DFT results

crystal; space group; case; theory; remark; result
zinc-blende SiGe; F-43m; pair made of an interstitial H atom and a Ge monovacancy, ordered alloy, total magnetic moment 0 μB for q = -1 and 1 μB for q = -2; DD-r²SCAN; "the same atoms are lower as another defect; the spin is unsure; such values missed their lab check"; "vertical defect-to-conduction-band transition energy, initial charge -2 0.35 eV; Eem for hole capture at q = -2 (vertical, if radiative) 0.75 eV; vertical optical ionization energy, hole to the valence band, initial charge state -1 1.07 eV"
β-gallia; C2/m; pair made of a Mg dopant on a Ga site and an Al dopant on a Ga site, charge 0, spin 1/2, on the Ga site with 6 O at a mean 2.00 Å and the Ga site with 6 O at a mean 2.00 Å, about C1 symmetry, nucleus: Al with 6 O at 1.88 to 2.00 Å, part of the defect, 2.0 Å from the atom with the most spin; DD-PBE0 on HSE06 geometries; the isotropic part lacks core polarization; "isotropic ²⁷Al HFCC -15.8 MHz; b(²⁷Al) = (A∥ − A_iso)/2 1.08 MHz"